DFT results

r2SCAN gives nickel at the (101̄3)[12̄10] symmetric tilt grain boundary in hcp ruthenium (solute swapped for a Ru atom 2.6 Å from the plane of the boundary, one per 0.67 nm² of boundary area) (remark: this method missed its lab check) an E_seg relative to a substitutional site in bulk Ru (negative if bound) of -0.03 eV.